First-principles data

compound; space group; case; functional; remark; result
W3NbS7Se; P3m1; under biaxial strain of +2% in the (0001) plane; optB88-vdW; doubtful; density of states within about 0.4 eV of the Fermi level 0.197 states/eV per atom
RuNb2N3; P-62m; -; DFT (r2SCAN); -; density of states within about 0.4 eV of the Fermi level 0.686 states/eV per atom
TiTaO4 (titanium tantalum oxide); P-421m; under biaxial strain of -0.75% in the (001) plane; DFT (LDA); -; "density of states within about 0.4 eV of the Fermi level 0.536 states/eV per atom; spin polarisation near the Fermi level 45.65 %; largest spin moment on one atom 0.672 μB"
W3TaSi8 (tungsten tantalum silicide); Immm; -; DFT-PBEsol; -; density of states within about 0.4 eV of the Fermi level 0.231 states/eV per atom